Computed values

PBEsol at r2SCAN's lattice gives Cd on Ga's site next to Si on Ga's site in wurtzite GaN [P63mc] (charge 0, C1 symmetry, local vibrational mode: the highest of 10 found about its light atoms, mainly a stretch of N-Si) (remark: the defect has a further local mode, which wasn't calculated) a harmonic frequency ω of 837 cm⁻¹. HSE06 at r2SCAN's lattice predicts that the (Hf_{Zr}–Si_{Zr}) defect complex in baddeleyite (zirconia) (charge -1, C1 symmetry, local vibrational mode: the highest of 2, mainly a stretch of O-Si) (remark: its lab check passed, but had no case like this) has a harmonic frequency ω of 874 cm⁻¹. HSE06 at r2SCAN's lattice predicts that interstitial C in 3C-SiC [F-43m] (3C polytype, charge 0, D2d symmetry, local vibrational mode: the highest of 2, mainly a stretch of C-C) (remark: the ground state's spin is unsure) has a harmonic frequency ω of 1454 cm⁻¹. r2SCAN+rVV10 predicts that the band of the skeletal bend at B bonded to two F and Mo (the lower in wavenumber of 2 such; one mode per cell) at the reacting site before the step F* + BF2* → BF3 (earlier: BF3 dissociates at its bond to F) on clean Mo(110) (1.1 nm² surface cell) (remark: such values missed their lab check in r2SCAN+rVV10) has a harmonic frequency ω of 400 cm⁻¹. r2SCAN+rVV10 gives the band of the antisymmetric N-H stretch of weakly hydrogen-bonded NH2 bonded to Si (one mode per cell) at the reacting site after the step N-H* + Si(nPr)(OMe)3 → N-Si(nPr)(OMe)2* + MeOH on (0001)-oriented β-Si3N4 with 6.0 NH2 and 6.0 NH surface species per nm² (1.5 nm² surface cell) (remark: such values missed their lab check in r2SCAN+rVV10; the product may have lower forms) a harmonic frequency ω of 3594 cm⁻¹ and a harmonic wavenumber ν̃ of the deuterated analogue (D instead of H) of 2650 cm⁻¹. rev-vdW-DF2 gives the band of the O-H stretch of weakly hydrogen-bonded OH bonded to Si (one mode per cell) at the reacting site after the step O-H* + O-Ru(EtCp)* → (O)2Ru* + EtCpH (earlier: Ru(EtCp)(dmpd) binds at O-H and loses dmpd as Hdmpd; dmpd = 2,4-dimethylpentadienyl) on amorphous SiO2 with 4.1 OH per nm² (1.5 nm² cell) (remark: such values missed their lab check in r2SCAN+rVV10; one small patch, and a learned potential made the glass; the product may have lower forms) a harmonic frequency ω of 3646 cm⁻¹. rev-vdW-DF2 predicts that the band of the bend of OH bonded to Ge (one mode per cell) at the reacting site after the step H2O(g) → OH* + H* (at neighbouring atoms of two dimers in one row (bare Ge and bare Ge)) on pristine Si(001)(2×1) (2.4 nm² surface cell) (remark: the product may have lower forms) has a harmonic frequency ω of 887 cm⁻¹. r2SCAN+rVV10 gives the band of the S-H stretch of weakly hydrogen-bonded SH2 bonded to Zn (one mode per cell) at the reacting site after the step S-H* + HfCl4 → S-HfCl3* + HCl on cubic (zinc-blende) ZnS(110) with H2S adsorbed two-thirds molecularly and one-third dissociatively as SH and H, at one molecule per surface Zn site (1.2 nm² surface cell) (remark: the product may have lower forms) a harmonic frequency ω of 2435 cm⁻¹ and a harmonic wavenumber ν̃ of the deuterated analogue (D instead of H) of 1750 cm⁻¹.